First-principles data

Calculations on CdB2Te4 (#97) with PBEsol yield an enthalpy of formation of 0.25 eV per atom.

Calculations on Nb2Ru2C3 (#12) with r2SCAN yield an enthalpy of formation of -0.22 eV per atom.